Computed values

According to transition-state theory on HSE06-D3(BJ)//r2SCAN+rVV10 with a ωB97M-V cluster correction, the reaction Si-O-H* + Sn(NMe2)4 → Si-O-Sn(NMe2)3* + HNMe2 (next cycle's ligand exchange; following O-H* + SiCl4 → O-SiCl3* + HCl and then O-SiCl3* + H2O → O-SiCl2(OH)* + HCl and then O-SiCl2(OH)* + H2O → O-SiCl(OH)2* + HCl and then O-SiCl(OH)2* + H2O → O-Si(OH)3* + HCl; the grafted Si is bonded to one O of the surface) on α-cristobalite SiO₂(101) with a single-silanol density of 4.9 nm⁻² (1.63 nm² surface cell) (remark: r2SCAN+rVV10 missed its lab check on barriers) has a log10(k/s⁻¹) from the adsorbed state at 100 °C of 7.9, a log10(k/s⁻¹) from the adsorbed state at 200 °C of 9.0, a log10(k/s⁻¹) from the adsorbed state at 300 °C of 9.6 and a log10(k/s⁻¹) from the adsorbed state at 400 °C of 10.1.